{"compound": "monoclinic CuSc₆Se₅ (copper scandium selenide)", "space_group": "#12", "method": "DFT (r2SCAN)", "unscreened free-electron (Drude) plasma energy [eV]": 2.49, "smallest principal Drude plasma energy ħω_p [eV]": 2.40, "position of the lowest plasmon resonance [eV]": 17.85, "localized surface plasmon resonance quality factor −ε_1/ε_2 at 633 nm": 0.03, "absorptance averaged over the solar spectrum in the opaque limit [%]": 57, "daylight transmission at 10 nm thickness [%]": 54}
{"compound": "cubic PuIn₃ intermetallic", "space_group": "#221", "method": "DFT (r2SCAN)", "unscreened free-electron (Drude) plasma energy [eV]": 2.87, "position of the lowest plasmon resonance [eV]": 12.21, "localized surface plasmon resonance quality factor −ε_1/ε_2 at 633 nm": 0.47, "absorptance averaged over the solar spectrum in the opaque limit [%]": 33, "daylight transmission at 10 nm thickness [%]": 17, "avg. Im ε_inter for λ from 800 to 2500 nm": 60}
{"compound": "rhombohedral Mg₃Pd₃Al intermetallic", "space_group": "#166", "method": "DFT (r2SCAN)", "unscreened free-electron (Drude) plasma energy [eV]": 5.56, "smallest principal Drude plasma energy ħω_p [eV]": 5.39, "position of the lowest plasmon resonance [eV]": 13.60, "localized surface plasmon resonance quality factor −ε_1/ε_2 at 633 nm": 2.1, "absorptance averaged over the solar spectrum in the opaque limit [%]": 25, "daylight transmission at 10 nm thickness [%]": 50}
{"compound": "hexagonal Y₅Ge₃ (yttrium germanide)", "space_group": "#193", "method": "DFT (r2SCAN)", "unscreened free-electron (Drude) plasma energy [eV]": 1.69, "position of the lowest plasmon resonance [eV]": 14.56, "absorptance averaged over the solar spectrum in the opaque limit [%]": 53, "daylight transmission at 10 nm thickness [%]": 28, "hyperbolic window width [eV]": 0.00, "avg. Im ε_inter for λ from 800 to 2500 nm": 16}
{"compound": "tetragonal LaAuZn₂In intermetallic", "space_group": "#119", "method": "DFT (r2SCAN)", "unscreened free-electron (Drude) plasma energy [eV]": 5.12, "smallest principal Drude plasma energy ħω_p [eV]": 4.83, "position of the lowest plasmon resonance [eV]": 11.83, "localized surface plasmon resonance quality factor −ε_1/ε_2 at 633 nm": 0.24, "absorptance averaged over the solar spectrum in the opaque limit [%]": 38, "daylight transmission at 10 nm thickness [%]": 31}
{"compound": "monoclinic Ca₃Ag₄Ga₂ intermetallic", "space_group": "#12", "method": "DFT (r2SCAN)", "unscreened free-electron (Drude) plasma energy [eV]": 3.50, "smallest principal Drude plasma energy ħω_p [eV]": 2.66, "position of the lowest plasmon resonance [eV]": 10.79, "localized surface plasmon resonance quality factor −ε_1/ε_2 at 633 nm": 0.66, "absorptance averaged over the solar spectrum in the opaque limit [%]": 31, "daylight transmission at 10 nm thickness [%]": 29}
{"compound": "hexagonal Mg₁₄CuGa intermetallic", "space_group": "#187", "method": "DFT (r2SCAN)", "unscreened free-electron (Drude) plasma energy [eV]": 5.15, "position of the lowest plasmon resonance [eV]": 11.38, "localized surface plasmon resonance quality factor −ε_1/ε_2 at 633 nm": 2.4, "absorptance averaged over the solar spectrum in the opaque limit [%]": 14, "daylight transmission at 10 nm thickness [%]": 20, "hyperbolic window width [eV]": 0.00}
{"compound": "YRu2Ga2", "space_group": "I4/mmm", "method": "DFT (r2SCAN)", "unscreened free-electron (Drude) plasma energy [eV]": 4.38, "smallest principal Drude plasma energy ħω_p [eV]": 2.00, "position of the lowest plasmon resonance [eV]": 15.21, "localized surface plasmon resonance quality factor −ε_1/ε_2 at 633 nm": 0.06, "absorptance averaged over the solar spectrum in the opaque limit [%]": 39, "daylight transmission at 10 nm thickness [%]": 20}
{"compound": "tetragonal AuSn intermetallic", "space_group": "#139", "method": "DFT (r2SCAN)", "unscreened free-electron (Drude) plasma energy [eV]": 8.12, "smallest principal Drude plasma energy ħω_p [eV]": 7.95, "position of the lowest plasmon resonance [eV]": 10.15, "localized surface plasmon resonance quality factor −ε_1/ε_2 at 633 nm": 1.3, "absorptance averaged over the solar spectrum in the opaque limit [%]": 15, "daylight transmission at 10 nm thickness [%]": 16}
{"compound": "TiFeZn4", "space_group": "F-43m", "method": "DFT (r2SCAN)", "unscreened free-electron (Drude) plasma energy [eV]": 3.42, "position of the lowest plasmon resonance [eV]": 14.20, "localized surface plasmon resonance quality factor −ε_1/ε_2 at 633 nm": 0.46, "absorptance averaged over the solar spectrum in the opaque limit [%]": 41, "daylight transmission at 10 nm thickness [%]": 27, "avg. Im ε_inter for λ from 800 to 2500 nm": 38}
{"compound": "orthorhombic TiCo₅ intermetallic", "space_group": "#65", "method": "DFT (r2SCAN)", "unscreened free-electron (Drude) plasma energy [eV]": 4.34, "smallest principal Drude plasma energy ħω_p [eV]": 3.46, "position of the lowest plasmon resonance [eV]": 12.44, "absorptance averaged over the solar spectrum in the opaque limit [%]": 38, "daylight transmission at 10 nm thickness [%]": 14, "hyperbolic window width [eV]": 0.00}
{"compound": "orthorhombic Zr₃GeB", "space_group": "#63", "method": "DFT (r2SCAN)", "unscreened free-electron (Drude) plasma energy [eV]": 3.01, "smallest principal Drude plasma energy ħω_p [eV]": 2.36, "position of the lowest plasmon resonance [eV]": 17.51, "absorptance averaged over the solar spectrum in the opaque limit [%]": 49, "daylight transmission at 10 nm thickness [%]": 32, "hyperbolic window width [eV]": 0.00}